{"compound": "trigonal VPt₂S₂Se₄", "space_group": "P3m1", "system": "spin-polarized, FM", "method": "r²SCAN+D3(BJ)", "density of states within about 0.4 eV of the Fermi energy [states/eV per atom]": 0.326, "spin polarisation in the vicinity of the Fermi level [%]": 67.39, "highest spin moment of any atom [μ_B]": 1.549}
{"compound": "trigonal In₄Al₂N₅As", "space_group": "P3m1", "system": "lattice fixed to that of In₄Ga₂N₅As", "method": "LDA", "density of states within about 0.4 eV of the Fermi energy [states/eV per atom]": 0.190}
{"compound": "orthorhombic Pb₂TeSe", "space_group": "Ima2", "system": "lattice fixed to that of In₂TeSe", "method": "r2SCAN", "density of states within about 0.4 eV of the Fermi energy [states/eV per atom]": 0.286}
{"compound": "tetragonal TlInCuCl₂Br₂", "space_group": "I4mm", "method": "HSE06", "density of states within about 0.4 eV of the Fermi energy [states/eV per atom]": 0.313}
{"compound": "monoclinic In₂Al₂SeS₃", "space_group": "Cm", "system": "Cm atomic arrangement with 60% mixed pairs", "method": "PBEsol", "density of states within about 0.4 eV of the Fermi energy [states/eV per atom]": 0.081, "energy relative to the Cm ordering with 40% unlike pairs [meV atom⁻¹]": -9.643}
{"compound": "monoclinic indium titanium telluride (In₂TiTe₃)", "space_group": "P2₁/m", "method": "r²SCAN+rVV10", "density of states within about 0.4 eV of the Fermi energy [states/eV per atom]": 0.508}
{"compound": "trigonal VMo₂Si₃C₆", "space_group": "P3m1", "system": "ε_[11̄00] = +2%, uniaxial", "method": "LDA", "density of states within about 0.4 eV of the Fermi energy [states/eV per atom]": 0.327}
{"compound": "tetragonal La-Co-Ga compound La₂CoGa₈", "space_group": "P4/mmm", "method": "MS2", "density of states within about 0.4 eV of the Fermi energy [states/eV per atom]": 0.398}
{"compound": "tetragonal Ni-Co-Cu-In compound Ni₂CoCuIn₈", "space_group": "P422", "system": "lattice fixed to that of Ni₂AgCuIn₈", "method": "PBEsol", "density of states within about 0.4 eV of the Fermi energy [states/eV per atom]": 0.608, "GH [GPa]": 23.95, "Young's modulus (Voigt–Reuss–Hill average) [GPa]": 64.03, "C11 [GPa]": 102.9, "C12 [GPa]": 53.09, "C13 [GPa]": 48.24}
{"compound": "triclinic Hf₄CN₂", "space_group": "P1", "system": "P1 atomic arrangement with 25% mixed pairs", "method": "HISS", "density of states within about 0.4 eV of the Fermi energy [states/eV per atom]": 0.228}
{"compound": "orthorhombic titanium vanadium chromium nitride (TiV₂CrN₄)", "space_group": "Imma", "system": "Imma atomic arrangement with 62% mixed pairs", "method": "r2SCAN", "remark": "doubtful: the run may have ended in a false, metastable or unconverged electronic or spin state", "density of states within about 0.4 eV of the Fermi energy [states/eV per atom]": 0.586, "spin polarisation in the vicinity of the Fermi level [%]": 37.14, "highest spin moment of any atom [μ_B]": 2.640}
{"compound": "tetragonal copper gallium nitride (Cu₄Ga₂N)", "space_group": "I4₁/amd", "method": "r2SCAN", "density of states within about 0.4 eV of the Fermi energy [states/eV per atom]": 0.358}
{"compound": "cubic tantalum oxide (TaO₃)", "space_group": "Pm3̄m", "method": "LDA", "density of states within about 0.4 eV of the Fermi energy [states/eV per atom]": 0.700}
{"compound": "Ba3Bi2S7", "space_group": "I4/mmm", "method": "PBEsol", "density of states within about 0.4 eV of the Fermi energy [states/eV per atom]": 0.412}
{"compound": "orthorhombic strontium palladium bismuth antimonide (Sr₄Pd₈Bi₃Sb)", "space_group": "Fmm2", "system": "under biaxial strain of -1.5% in the (010) plane", "method": "r²SCAN+SOC", "density of states within about 0.4 eV of the Fermi energy [states/eV per atom]": 0.448}
{"compound": "tetragonal Y-Fe-Cd compound YFeCd₅", "space_group": "P4/mmm", "system": "under biaxial strain of +0.8% in the (110) plane", "method": "HSE06", "remark": "not the ground state", "density of states within about 0.4 eV of the Fermi energy [states/eV per atom]": 0.463, "highest spin moment of any atom [μ_B]": 3.125}